Computed values

A substitutional Cu impurity at the Pd site (next to 12 Pd) in MnPd$_{7}$ [Fm$\bar{3}$m, No. 225] (1 in 28) was studied in DFT-PBEsol (remark: not the ground state), where its a-axis lattice constant equals 7.724 angstrom, its average distance from the dopant site to its 12 nearest neighbors equals 2.708 angstrom and its ΔV/V (per-atom volumes) equals -0.665 %.

Within DFT-r2SCAN, Sc$_{5}$IrPt$_{4}$ [P4/mmm, No. 123] is found to have an a-axis lattice constant of 3.294 angstrom and a length of lattice vector c of 16.10 angstrom.

SnAu$_{2}$F$_{8}$ [P$\bar{1}$, No. 2] was studied in r2SCAN+D3(BJ), where its a-axis lattice constant equals 5.052 angstrom, its b equals 5.726 angstrom, its length of lattice vector c equals 6.041 angstrom, its ρ$_{calc}$ equals 6.907 g/cm³, its mean nearest-neighbour (NN) spacing equals 1.940 angstrom and its average spacing between neighboring layers equals 4.301 angstrom.

Within DFT-HSE06, a substitutional Sn impurity at the Ca site in titanite-type CaGe$_{2}$O$_{5}$ [C2/c, No. 15] (1 in 4) is found to have an a-axis lattice constant of 6.628 angstrom, a b of 8.816 angstrom, a length of lattice vector c of 6.945 angstrom, an average distance from the dopant site to its 7 nearest neighbors of 2.521 angstrom and a ΔV/V (per-atom volumes) of 1.445 %.

A substitutional P impurity at the Ge site in ZnGeO$_{3}$ ilmenite (1 in 8) was studied in DFT-r2SCAN, where its a-axis lattice constant equals 4.958 angstrom, its length of lattice vector c equals 13.97 angstrom, its average distance from the dopant site to its 6 nearest neighbors equals 1.737 angstrom and its ΔV/V (per-atom volumes) equals 0.512 %.

Pd$_{9}$Au$_{2}$Ag [P4/mmm, No. 123] was studied in DFT-r2SCAN, where its a-axis lattice constant equals 3.958 angstrom and its length of lattice vector c equals 11.88 angstrom.

Within DFT-PBEsol, a substitutional Ni impurity at the Si site in Cr$_{4}$Al$_{13}$Si$_{4}$ [I$\bar{4}$m2, No. 119] (1 in 8) is found to have an a-axis lattice constant of 7.649 angstrom, a length of lattice vector c of 10.81 angstrom, an average distance from the dopant site to its 4 nearest neighbors of 2.416 angstrom and a ΔV/V (per-atom volumes) of -0.263 %.

Within DFT-PBEsol, a (11-20) film of VO (about 9 Å thick) (remark: doubtful) is found to have an a-axis lattice constant of 3.235 angstrom, a b of 4.167 angstrom, a mean nearest-neighbour (NN) spacing of 2.033 angstrom and a height difference Δz between the highest and lowest atoms of 7.886 angstrom.

A substitutional Pt impurity at the Pd site (site 2 of 2) in HfFePd$_{6}$ [P6$_{3}$/mmc, No. 194] (1 in 24) was studied in DFT-r2SCAN, where its a-axis lattice constant equals 5.578 angstrom, its length of lattice vector c equals 9.011 angstrom, its average distance from the dopant site to its 12 nearest neighbors equals 2.777 angstrom and its ΔV/V (per-atom volumes) equals 0.084 %.

HgB$_{24}$P$_{10}$As$_{10}$Sb$_{5}$ [C2, No. 5] was studied in DFT-r2SCAN, where its a-axis lattice constant equals 10.68 angstrom, its b equals 24.41 angstrom and its length of lattice vector c equals 7.561 angstrom.

A substitutional Pb impurity at the Sn site in Sc$_{5}$Ga$_{2}$Sn [Fmmm, No. 69] (1 in 4) was studied in DFT-r2SCAN, where its a-axis lattice constant equals 10.39 angstrom, its b equals 10.40 angstrom, its length of lattice vector c equals 12.86 angstrom, its average distance from the dopant site to its 10 nearest neighbors equals 3.122 angstrom and its ΔV/V (per-atom volumes) equals 0.325 %.

Al2FeBiO6 [#146] was studied in DFT-r2SCAN (remark: not the ground state), where its a-axis lattice constant equals 5.158 angstrom and its length of lattice vector c equals 13.30 angstrom.

Ca$_{4}$AuGa$_{3}$ [Pmm2, No. 25] was studied in DFT-r2SCAN, where its a-axis lattice constant equals 4.142 angstrom, its b equals 4.409 angstrom and its length of lattice vector c equals 11.31 angstrom.

Y$_{6}$As$_{3}$TeS$_{2}$ [C2/m, No. 12] was studied in DFT-r2SCAN, where its a-axis lattice constant equals 17.83 angstrom, its b equals 4.091 angstrom and its length of lattice vector c equals 8.220 angstrom.

Within DFT-PBEsol, a substitutional Sb impurity at the Al site in L12 Ni$_{3}$Al (1 in 8) is found to have an a-axis lattice constant of 3.540 angstrom, an average distance from the dopant site to its 12 nearest neighbors of 2.551 angstrom and a ΔV/V (per-atom volumes) of 1.773 %.

A substitutional Cd impurity at the Mo site in C11b MoGe$_{2}$ (1 in 9) was studied in DFT-r2SCAN, where its a-axis lattice constant equals 3.349 angstrom, its length of lattice vector c equals 8.301 angstrom, its average distance from the dopant site to its 10 nearest neighbors equals 2.823 angstrom and its ΔV/V (per-atom volumes) equals 3.150 %.

CaHfSb2 [R-3m] was studied in DFT-r2SCAN, where its a-axis lattice constant equals 4.208 angstrom, its length of lattice vector c equals 21.92 angstrom, its ρ$_{calc}$ equals 6.849 g/cm³, its mean nearest-neighbour (NN) spacing equals 2.986 angstrom and its average distance from Ca to its 6 nearest neighbors equals 3.157 angstrom.

Within r2SCAN+D3(BJ), Hf$_{3}$ZrS$_{7}$Se [P3m1, No. 156] is found to have an a-axis lattice constant of 3.655 angstrom and a length of lattice vector c of 23.63 angstrom.

Within DFT-r2SCAN, HfTiSi$_{2}$O$_{8}$ [P3, No. 143] is found to have an a-axis lattice constant of 5.622 angstrom and a length of lattice vector c of 9.290 angstrom.

A substitutional Zr impurity at the In site in InSb (1 in 16) was studied in DFT-r2SCAN, where its a-axis lattice constant equals 6.572 angstrom, its average distance from the dopant site to its 4 nearest neighbors equals 2.837 angstrom and its ΔV/V (per-atom volumes) equals 0.706 %.

Fe$_{2}$CoNi$_{4}$ [I4/mmm, No. 139] was studied in DFT-PBEsol, where its a-axis lattice constant equals 2.459 angstrom and its length of lattice vector c equals 24.51 angstrom.

Within DFT-r2SCAN, Ru substituting for V in CV2 [P-3m1] (1 in 18) is found to have an a-axis lattice constant of 2.886 angstrom, a length of lattice vector c of 4.483 angstrom, an average distance from the dopant site to its 3 nearest neighbors of 2.070 angstrom and a ΔV/V (per-atom volumes) of 0.207 %.

Within DFT-r2SCAN, TiAg$_{2}$Al$_{9}$ [P4/mmm, No. 123] is found to have an a-axis lattice constant of 3.963 angstrom and a length of lattice vector c of 12.38 angstrom.

A substitutional S impurity at the O site (next to 4 Nd) in Nd$_{2}$Sn$_{2}$O$_{7}$ [Fd$\bar{3}$m, No. 227] (1 in 28) was studied in DFT-PBEsol, where its a-axis lattice constant equals 10.63 angstrom, its average distance from the dopant site to its 4 nearest neighbors equals 2.482 angstrom and its ΔV/V (per-atom volumes) equals 2.505 %.